{"formula": "zinc-blende aluminum arsenide", "case": "vanadium atom occupying an aluminum lattice site, lowest formation energy configuration for each q", "xc": "DD-r2SCAN", "remark": "not checked against measurements", "relaxation volume (charge -1, Fermi level at the valence band top) [Å³]": 6.2, "relaxation volume (charge -1, Fermi level at the conduction band bottom) [Å³]": 9.1, "slope of the formation energy with tensile biaxial strain in the (001) plane (charge -1, Fermi level at the valence band top) [meV/%]": -32, "slope of the formation energy with tensile strain under uniaxial stress along [110] (charge -1, Fermi level at the valence band top, minimum over orientations) [meV/%]": -26, "slope of the formation energy with tensile strain under uniaxial stress along [110] (charge -1, Fermi level at the valence band top, maximum over orientations) [meV/%]": -5}
{"formula": "O vacancy with added N near the amorphous HfO2/amorphous InGaZn4O7 interface", "case": "1.0 Å from interface 1 on the amorphous HfO2 side", "xc": "TASK", "remark": "one site in one model; one charge is only metastable; a nearby site is lower; a lower state of another sort isn't counted; includes a wider rearrangement of the stack; the same calculation in HSE06 missed its lab check", "transition level above valence band of amorphous InGaZn4O7 (+4/+3) [eV]": -0.11}
{"formula": "(0001)-oriented β-Si3N4 with 6.0 NH2 and 6.0 NH surface species per nm²", "case": "band of the N-H stretch of hydrogen-bonded NH2 bonded to Si (one mode per cell) at the reacting site before the step N-HfCl(NH2)2* + NH3 → N-Hf(NH2)3* + HCl (earlier: HfCl4 binds at N-H and loses Cl as HCl, then NH3 replaces the grafted group's Cl with NH2, releasing HCl (twice)), in-plane cell area of 1.5 nm²", "xc": "DFT-PBEsol", "remark": "such values missed their lab check in r2SCAN+rVV10", "harmonic wavenumber [cm-1]": 3034}
{"formula": "c-boron nitride", "case": "Si_B–Vac_B complex, charge +1, spin 3/2, about Cs symmetry, nucleus: B with 4 N at 1.53 to 1.58 Å, 3.09 Å from the atom with the most spin, mean of 2 alike", "xc": "r2SCAN on HSE06 geometries", "quadrupole coupling eQVzz/h of ¹¹B [MHz]": 0.31, "net spin on the atom (in its Voronoi cell) [electrons]": -0.009}
{"formula": "decomposition of adsorbed CH3OH to adsorbed CH3 and adsorbed OH on Ru(10-15) with 8.9 preadsorbed O atoms per nm²", "case": "in-plane cell area 1.35 nm²", "xc": "r2SCAN+rVV10//rev-vdW-DF2", "remark": "the same calculation in rev-vdW-DF2 missed its lab check on clean surfaces' barriers; the layer rearranges into a higher form than its reference, and a lower one may exist; the search may have missed a lower arrangement of the layer", "reverse activation barrier from the separately adsorbed products [eV]": 1.99}
{"formula": "adlayer of vtms on Al/Cu-terminated η2-CuAl(001) (axes b < c < a)", "case": "1.23 nm² cell, vtms: vinyltrimethylsilane, SiC5H12", "xc": "rev-vdW-DF2", "work function (0.8 per nm²) [eV]": 4.26, "mean Bader charge per adsorbate (0.8 per nm²) [e]": -1.35, "work function (1.6 per nm²) [eV]": 4.34, "mean Bader charge per adsorbate (1.6 per nm²) [e]": -1.33, "work function (2.4 per nm²) [eV]": 4.41, "mean Bader charge per adsorbate (2.4 per nm²) [e]": -1.32}
{"formula": "surface reaction SiHBr2(a) → SiBr2(a) + H(a) on the Si termination of hexagonal MoSi2(10-11)", "xc": "rev-vdW-DF2", "remark": "not checked against measurements; the surface itself rearranges; a bond is so stretched that an adsorbate may be little more than its pieces", "reaction energy (each species adsorbed separately) [eV]": -0.45}
{"formula": "hydroxylated α-cristobalite SiO2(101) (single silanols, 4.9 OH/nm²)", "case": "band of the C-C stretch of CH bonded to two C and Ru (mixed with the bend of CH bonded to two C and Ru; the lower in wavenumber of 2 such; 2 modes per cell) at the reacting site before the step O-Ru(EtCp)* + N2H4 → O-Ru(NHNH2)* + EtCpH (earlier: Ru(EtCp)(dmpd) binds at O-H and loses dmpd as Hdmpd; dmpd = 2,4-dimethylpentadienyl), in-plane cell area of 1.6 nm²", "xc": "rev-vdW-DF2", "remark": "such values missed their lab check in r2SCAN+rVV10", "harmonic wavenumber (intensity-weighted mean) [cm-1]": 1350}
{"formula": "gas-phase reaction between HfI4 and GeH3 yielding HfI3 and GeH3I by abstraction", "xc": "ωB97M-V//ωB97X-D3(BJ)", "remark": "this method missed its lab check on activation energies; the saddle lies below the separated products; part of the path wasn't followed, so the barrier may be higher; strong spin-orbit coupling is left out", "transition-state enthalpy at 298 K (relative to the separated reactants, doublet path) [kJ/mol]": 35.5}
{"formula": "indium (In)", "sg": "I4/mmm, #139", "case": "body-centred tetragonal structure, in shear on (011) along [1-11], other stresses relaxed", "xc": "DFT-r2SCAN", "remark": "in r2SCAN the structure is unstable, or nearly so, even before it's strained; so low a stress is rough, and there may be a later peak", "true shear stress (at 7.9% shear strain) [GPa]": 0.21, "true shear stress (at 8.8% shear strain) [GPa]": 0.19, "true shear stress (at 10.5% shear strain) [GPa]": 0.03}
{"formula": "CO adsorbed on Si-terminated TaSi2(10-12) precovered with 5.9 O per nm²", "case": "in-plane cell area 1.53 nm²", "xc": "optB88-vdW//rev-vdW-DF2", "remark": "the same calculation in rev-vdW-DF2 missed its lab check on clean surfaces; the surface itself rearranges", "adsorption energy (negative if bound) [eV]": -1.40, "change in adsorption energy from the clean surface (positive if weaker) [eV]": -0.02}
{"formula": "outward diffusion of O at the Pt(111) surface", "case": "the most weakly bound atom of an adsorbed layer of 10.6 O atoms/nm² (5 per cell), with the others left on the surface, from its most stable site up to 2.15 Å deep to that on the surface", "xc": "r2SCAN+rVV10 + harmonic transition-state theory on rescaled rev-vdW-DF2 geometries and vibrations", "remark": "not checked against measurements; the layer reconstructs the surface, and other reconstructions may be lower", "log10 of the rate constant in s⁻¹ (200 °C)": 2.0, "log10 of the rate constant in s⁻¹ (300 °C)": 4.0, "log10 of the rate constant in s⁻¹ (400 °C)": 5.4}
{"formula": "interstitial O in amorphous In-Zn oxide (In:Zn = 5:1)", "case": "at a site where it rests at charge 0 as a peroxide ion, with O bonded to In at 2.12 Å, In at 2.19 Å, and O bonded to In at 2.18 Å, In at 2.42 Å", "xc": "HISS", "remark": "a learned potential made the glass; not checked against measurements, and a related check on crystals missed; a single hole may be bound too weakly; one site in one model", "effective correlation energy U [eV]": -1.67}
{"formula": "zinc-blende InP", "sg": "F-43m", "case": "S on P's site next to a vacancy of P, charge +1, spin 1/2, about C1 symmetry, nucleus: P with 4 In at 2.54 to 2.58 Å, 6.43 Å from the atom with the most spin", "xc": "DFT-HSE06", "remark": "this charge is never the stable one; the isotropic part lacks core polarization", "isotropic ³¹P hyperfine coupling a [MHz]": 129, "axial ³¹P hyperfine coupling b (A∥ = a + 2b) [MHz]": 15.9}
{"formula": "Ta solute at the fcc Ir Σ3 (111)[1-10] STGB (coherent twin)", "case": "substituted for Ir, areal solute concentration 1.3 atoms/nm²", "xc": "LAK + Landauer transport", "remark": "the same calculation in r2SCAN missed its lab check on pure metals' clean boundaries; may not be converged", "specific resistance added to the clean boundary's [fΩ m²]": 0.0913, "specific resistance [fΩ m²]": 0.191, "mean electron reflection probability [%]": 26.2, "Landauer conductance per area [×10¹⁵ S/m²]": 1.373}
{"formula": "ordered Hf0.5Zr0.5O2", "sg": "Pc, #7", "case": "Si_Hf–Vac_O complex, on the O sublattice with 2 Hf and 1 Zr neighbours, average bond length 2.11 Å, total magnetization 1 μB for q = +1 and 0 μB for q = 0, in a metastable structure at q = +1", "xc": "DFT-r2SCAN", "remark": "it has rearranged away from the named sites; one charge is never the lowest (negative U); the host also self-traps holes; such values missed their lab check", "emission width at 0 K (hole capture at charge 0) [eV]": 0.52}
{"formula": "amorphous In-Ga-Zn oxide (In:Ga:Zn = 2:1:2)", "case": "H atom (neighbours Ga at 1.68 Å (which has 4 O), Ga at 1.89 Å (4 O); nearest O at 2.56 and 2.60 Å) at an O vacancy holding one H (charge 0; as H on metal; the missing O was bonded to 2 In and 1 Ga; nearest metals Ga at 1.6 Å, In at 1.7 Å, Ga at 3.3 Å, In at 3.4 Å and Zn at 3.5 Å)", "xc": "HSE06 on r2SCAN geometries", "remark": "not checked against measurements; a learned potential made the glass; it may ionize in a larger cell; this form is never the stable one in HSE06", "isotropic ¹H hyperfine coupling [MHz]": 86, "principal ¹H hyperfine value (smallest in size) [MHz]": 82.0, "principal ¹H hyperfine value (middle in size) [MHz]": 82.0, "principal ¹H hyperfine value (largest in size) [MHz]": 93.0}
{"formula": "reaction ScCp2Cl(g) + 8/3 SiH3Cl(g) → ScSi(s) + 1/6 SiCl4(g) + 2 CpH(g) + 3/2 SiCl2(g) + 3 H2(g)", "xc": "optB88-vdW//rev-vdW-DF2", "remark": "this method missed its lab check, putting depositions too far uphill", "electronic reaction energy [eV]": 3.82, "reaction free energy with each gas at 1 bar (200 °C) [eV]": 1.89, "reaction free energy with each gas at 1 bar (300 °C) [eV]": 1.51, "reaction free energy with each gas at 1 bar (400 °C) [eV]": 1.13}
{"formula": "Si on a Hf site at the (101) twin boundary of monoclinic HfO2", "case": "q = 0, boundary area per solute 0.82 nm²", "xc": "DFT-HSE06", "remark": "not checked against measurements", "Rice-Wang change in the work of separation per solute atom (negative if embrittling) (solute at its most stable site on either fracture surface) [eV]": -1.00}
{"formula": "gas-phase ion-pair formation e⁻ + VO(OEt)3 → V(OEt)3⁺ + O⁻ + e⁻", "xc": "PBE0-D3(BJ)//ωB97X-D3(BJ)", "remark": "not checked against measurements", "thermochemical threshold energy at 0 K [eV]": 10.94}
{"formula": "a-In–Ga–Zn–O with cation ratio In:Ga:Zn = 1:3:2", "case": "O atom (bonded to 1 In, 1 Ga and 2 Zn; 3.26 Å from the defect) at an O vacancy (charge 0; the missing O was bonded to 2 Ga and 2 Zn; nearest metals Zn at 1.5 Å, Ga at 1.5 Å, Zn at 2.3 Å, Ga at 2.3 Å and Ga at 3.5 Å)", "xc": "DFT-r2SCAN", "remark": "such values missed their lab check; a learned potential made the glass", "quadrupole coupling C_Q of ¹⁷O [MHz]": -2.59, "field-gradient asymmetry η": 0.76}
{"formula": "SiHCl3* dissociation to SiHCl2* + Cl* over I-precovered (5.9 nm⁻²), Si-terminated C54-TiSi2(111)", "case": "in-plane cell area 1.36 nm²", "xc": "optB88-vdW//rev-vdW-DF2", "remark": "not checked against measurements; the surface itself rearranges; an adsorbed state may be short-lived; the layer has a lower arrangement that the search missed", "reaction energy (each species adsorbed separately) [eV]": 0.35}
{"formula": "a-In–Ga–Zn–O with cation ratio In:Ga:Zn = 3:1:2", "case": "In atom (bonded to 6 O; to 5 O without the defect; 3.85 Å from the defect) at an O vacancy with one H 4.0 Å away (charge -1; as H on metal; the missing O was bonded to 2 In and 2 Zn; the metals nearest to the vacant site are In at 1.3 Å, In at 1.7 Å, In at 2.8 Å, Zn at 3.8 Å and Ga at 3.8 Å)", "xc": "DFT-r2SCAN", "remark": "not checked against measurements; a learned potential made the glass; metals trap two of the electrons, and in HSE06 such forms are almost never as stable as charge +1; without the cell's charged background, about 0.2 eV higher per unit of positive charge; with the core hole its sign may differ", "initial-state In 1s binding-energy shift (relative to its element's mean in the defect-free film) [eV]": -0.11, "initial-state In 1s binding-energy shift (relative to the same atom without the defect) [eV]": 0.04}
{"formula": "gaseous NbCl4(OiPr)⁻", "case": "doublet, anion of: tetrachloro(isopropoxo)niobium", "xc": "ωB97X-D3(BJ)", "highest Hirshfeld spin population on one Cl atom": 0.06, "Hirshfeld spin population on the isopropoxo ligand": -0.01}
{"formula": "SiOCN glass (H atomic fraction 11%, model stoichiometry Si40O40N18C10H14)", "case": "reaction Si-O + H2S → Si-SH + H-O of one molecule with one Si-O bond, for one 1.63 Å Si–O bond chosen for its low-energy transition state, attacked Si coordinated by 4 O, leaving O by 2 Si, Si–O–Si angle 144°", "xc": "r2SCAN+rVV10", "remark": "the glass is a bond-switching model", "zero-point correction to the energy of the molecule beside the bond before it reacts (relative to the free gas and the empty glass) [eV]": 0.05, "zero-point correction to the transition-state energy (relative to the free gas and the empty glass) [eV]": 0.00, "zero-point correction to the reaction energy (from the free gas and the empty glass) [eV]": 0.15}
{"formula": "aqueous cleavage of the Ge-O bond of Ge(GeH3)3-OGeH3 (a cluster model of germanium's native oxide) by acid hydrolysis with H3O⁺", "case": "microsolvated by 3 extra waters, 1 mol/L etchant, associative route", "xc": "r2SCAN-D4/SMD//B3LYP-D4", "remark": "this method missed its lab check; no saddle was found, so a constrained structure stands in for it", "Gibbs energy of the first transition state relative to the separated reactants (Ge-O forms, 25 °C) [kJ/mol]": 43.1}
{"formula": "B replacing Ga at the 180° (11-20) DW in wurtzite-phase GaN", "case": "armchair IDB with a defect of charge 0 per 114 Å² of wall, coherent flat-wall migration", "xc": "r2SCAN on r2SCAN+rVV10 geometries", "remark": "not checked against measurements", "barrier for the wall to step through the defect (easier direction) [eV]": 2.225, "barrier for the wall to step through the defect (harder direction) [eV]": 2.225, "highest overall climb for the wall to pass the defect (easier direction) [eV]": 2.522, "highest overall climb for the wall to pass the defect (harder direction) [eV]": 2.522, "barrier for the same area of wall without the defect [eV]": 2.256}
{"formula": "polar orthorhombic (Pca21) HfO2 with La on 12.5% of the cation sites and compensating vacancies on 3.12% of the O sites", "case": "(111) film at 0% biaxial strain, one quasi-random Hf28La4O62 cell, uniform polarization reversal with oxygen crossing the cation planes, through Pbcm", "xc": "DFT-r2SCAN", "remark": "not checked against measurements; includes an atom's hop to another site", "switching barrier [meV per formula unit]": 191.4, "energy of the reversed state relative to the start, with the dopants left in place [meV per formula unit]": 52.8, "spontaneous polarization (half the charge switched along c) [μC/cm²]": 74.6}
{"formula": "SiH3N(C(CH3)(NCH(CH3)2))(CH(CH3)2)* → iPr-amd* + SiH3* on the Si-terminated CoSi2(111) surface", "case": "iPr-amd: N,N'-diisopropylacetamidinate", "xc": "harmonic transition-state theory on optB88-vdW//rev-vdW-DF2", "remark": "the same calculation in rev-vdW-DF2 missed its lab check on barriers; a lower, chelated state may have been missed", "log10 of the forward rate constant in s⁻¹ (200 °C)": 4.7, "log10 of the forward rate constant in s⁻¹ (300 °C)": 6.1, "log10 of the forward rate constant in s⁻¹ (400 °C)": 7.1}
{"formula": "abstraction reaction SiCl(CH3)3 + O → SiCl(CH2)(CH3)2 + OH in the gas phase", "xc": "ωB97X-D3(BJ)", "O-H distance (new bond in the second product) [Å]": 0.98, "O-H Mayer bond order (new bond in the second product)": 0.99, "Hirshfeld charge on the O in the second product [e]": -0.17}
{"formula": "cubic scandium oxide", "case": "Mg_Sc–Zr_Sc complex, lowest formation energy configuration for each q", "xc": "DD-r2SCAN", "remark": "the pair may not be bound; not checked against measurements", "relaxation volume (charge -2, Fermi level at the valence band top) [Å³]": 5.3, "relaxation volume (charge -2, Fermi level at the conduction band bottom) [Å³]": 2.7, "slope of the formation energy with tensile biaxial strain in the (001) plane (charge -2, Fermi level at the valence band top, minimum over orientations) [meV/%]": -73, "slope of the formation energy with tensile biaxial strain in the (001) plane (charge -2, Fermi level at the valence band top, maximum over orientations) [meV/%]": -68, "slope of the formation energy with tensile strain under uniaxial stress along [110] (charge -2, Fermi level at the valence band top, minimum over orientations) [meV/%]": -45, "slope of the formation energy with tensile strain under uniaxial stress along [110] (charge -2, Fermi level at the valence band top, maximum over orientations) [meV/%]": -8}
{"formula": "bare a-Al2O3", "case": "reacted InMe3 (split into C2H6In (on O) and CH3 (on Al)), adsorbate coverage of 0.90 per nm²", "xc": "r2SCAN on r2SCAN+rVV10 geometries", "remark": "one small patch, and a learned potential made the glass; other products may be lower", "shift of the vacuum level by the adsorbate (relative to the adsorbate-free surface) [eV]": -0.58}